{"compound": "tetragonal Au6CaSi2", "space_group": "P4/mmm", "method": "r2SCAN", "density [g/cm^3]": 12.85, "decomposition energy (negative if stable) [meV/atom]": 2, "cohesive energy (E_coh) [eV/atom]": 3.87, "Fermi-level density of states [per eV per atom]": 0.28}
{"compound": "orthorhombic Pt8Nd2Si(131) surface", "space_group": "Amm2", "method": "r2SCAN", "surface formation energy [J m⁻²]": 1.67}
{"compound": "rhombohedral Pt7Ca3B2", "space_group": "R-3m", "method": "Eliashberg theory (on r2SCAN's linear response, with PBEsol's spin-orbit correction)", "γ (r2SCAN, with SOC correction if any) [mJ/(mol K²)]": 6.24, "anisotropic Migdal–Eliashberg critical temperature Tc (r²SCAN, SOC-corrected where applicable) [K]": 0.0, "r2SCAN electron-phonon coupling constant λ including any spin-orbit correction": 0.17, "Tc (iso. Eliashberg, r2SCAN, incl. any SOC correction) [K]": 0.0, "λep⟨(ħω)²⟩ [meV²]": 132, "r2SCAN logarithmically averaged phonon energy ħω_log, with the spin-orbit coupling correction if any [meV]": 15.7}
{"compound": "tetragonal InBeZnCuSe4", "space_group": "I-4", "method": "r2SCAN+rVV10", "shear elastic modulus [GPa]": 31, "E-modulus [GPa]": 80}
{"compound": "hexagonal barium hexagallate", "space_group": "P6_3mc", "system": "temperature: 300", "method": "Boltzmann equation in PBEsol", "mean frequency-normalised phonon broadening at room temperature from Boltzmann transport with the PBEsol functional [%]": 3.36, "interband tunnelling share of κ_lat at room temperature (Boltzmann equation, PBEsol functional) [%]": 24.19}
{"compound": "Mg2Au", "space_group": "I4/mcm", "method": "the Boltzmann equation for a metal (r2SCAN, scaled by Ziman's formula, with PBEsol's spin-orbit correction)", "Ziman resistivity ρe-ph at T = 77 K (r²SCAN plus SOC correction, if any) [μΩ-cm]": 1.33}
{"compound": "BaCeO3", "space_group": "Pnma", "method": "r2SCAN", "E_form [eV/atom]": -3.43, "measured": "formation enthalpy = -1686.5 kJ/mol (298.15 K, calorimetry)"}
{"compound": "tetragonal Mn2MgSi2", "space_group": "I4/mmm", "method": "r2SCAN", "shear elastic modulus [GPa]": 50, "E-modulus [GPa]": 130}
{"compound": "B2 AgSc", "space_group": "Pm-3m", "method": "phonons alone in r2SCAN, at 300 K", "electron λ_mfp (300 K, r2SCAN) [nm]": 5.0}
{"compound": "CrOF", "space_group": "Pmn21", "method": "r2SCAN+U", "E_form [eV/atom]": -2.59}
{"compound": "YAlSe3", "space_group": "P21/c", "method": "r2SCAN", "bulk modulus K [GPa]": 44}
{"compound": "rhombohedral SnCa3Se4", "space_group": "R-3m", "system": "temperature: 300", "method": "r2SCAN", "maximum directional lattice thermal conductivity at room temperature from the Boltzmann transport equation with r2SCAN [W/m-K]": 1.71, "average LTC at room temperature excluding isotope scattering, from r2SCAN Boltzmann transport calculations [W/m-K]": 1.61, "r2SCAN BTE 4ph share of heat-carrying phonon scattering at room temperature [%]": 20.5, "phonon mean free path at 50% cumulative lattice thermal conductivity at room temperature (BTE, r2SCAN) [nm]": 4.8, "κL along a at room temperature (BTE, r2SCAN) [W/m-K]": 1.71, "κ_lat,b (300 K, BTE, r2SCAN) [W/m-K]": 1.71}